| Crystal | Space group | System | Method | Remark | Result |
|---|---|---|---|---|---|
| the gas-phase reaction AlEt3 + H2O → AlEt2(OH) + C2H6 | - | - | transition-state theory on PBE0-D3(BJ) | not checked against measurements; the reactants first form a complex; the barrier from the reactants' complex may be much higher | log10(k′/s⁻¹), with k′ the pseudo-first-order rate constant at 100 Pa co-reactant and 200 °C 4.6; log10(k′/s⁻¹), with k′ the pseudo-first-order rate constant at 100 Pa co-reactant and 300 °C 4.2; log10(k′/s⁻¹), with k′ the pseudo-first-order rate constant at 100 Pa co-reactant and 400 °C 4.0 |
| gas-phase dissociative ionization e⁻ + Ir(Me-amd)(CO)2 → Ir(CO)2 + Me-amd⁺ (rearranged) + 2 e⁻ | - | Me-amd: N,N'-dimethylacetamidinato | r2SCAN-D4//ωB97X-D3(BJ) | not checked against measurements | thermochemical threshold E_th(0 K) 12.61 eV |
| amorphous InGaZnO4 (cooled at 3 K/ps) | - | O atom (of a hydroxyl; neighbours Zn at 2.00 Å (which has 5 O), Zn at 2.05 Å (4 O), In at 2.21 Å (5 O); H at 1.001 Å; 1.0 Å from the defect) at interstitial H (charge +1; as a hydroxyl; nearest metals Zn at 2.4 Å, Zn at 2.4 Å, In at 2.5 Å, Ga at 2.6 Å and Ga at 2.9 Å) | HSE06 on r2SCAN geometries | such values missed their lab check; a learned potential made the glass; includes a lasting rearrangement of the glass | ¹⁷O QCC (C_Q) -3.76 MHz; electric field gradient asymmetry parameter 0.38 |
| gaseous Rh(allyl)(CO)2 | - | - | ωB97M-V//PBE0-D3(BJ) | - | ground-state spin multiplicity 1 |
| monoclinic HfO2 | P21/c | vacancy of O, on the O site with 3 Hf neighbours at a mean 2.08 Å, net spin 1 μB at charge +1 and 0 μB at charge 0, in a metastable form at charge 0 | r²SCAN | the host also self-traps holes; such values missed their lab check | PL FWHM (0 K, hole capture, initial charge 0) 0.47 eV |
| amorphous Al2O3 with 7.2 OH per 100 Å² of surface | - | reaction O-H* + Ru(EtCp)2 → O-Ru(EtCp)* + EtCpH (Ru(EtCp)2 = bis(ethylcyclopentadienyl)ruthenium) at a full inhibitor layer of ethanol (bound by EtOH + OH* → C2H5O* + H2O; 5.4 per nm²), cell footprint 1.11 nm² | HSE06-D3(BJ)//r2SCAN+rVV10 | not checked against measurements; a higher saddle may lie on the way; from a constrained structure, not a true saddle; one patch of a glass that a learned potential made; the slab has a lower form | transition-state level, with the zero of energy at the separated reactants 4.02 eV; activation energy E_a referenced to the adsorbed state 4.76 eV; change in transition-state energy due to the inhibitor (inhibited − uninhibited, most favorable site on each) 3.06 eV |
| post-abstraction complex for IrF6 + SiH3 → IrF5 + SiH3F (gas phase) | - | triplet electronic state | PBE0-D3(BJ)//ωB97X-D3(BJ) | not checked against measurements; strong spin-orbit coupling is left out | enthalpy change from the free reactants at 298 K -374.3 kJ mol⁻¹ |
| amorphous TiO2 with 4.1 OH per 100 Å² of surface | - | bis(ethylcyclopentadienyl)ruthenium adsorbed on a full inhibitor layer of butylphosphonic acid (bound by BuPO3H2 + OH* → PC4H10O3* + H2O; 3.4 per nm²), 1.46 nm² surface unit cell, gas-phase pressure of 10 Pa | transition-state theory on rev-vdW-DF2//r2SCAN+rVV10 | not checked against measurements; one patch of a glass that a learned potential made; with estimated vibrations | common logarithm of the fraction of sites occupied by the intact molecule at equilibrium at 250 °C, disregarding reactions -7.4 |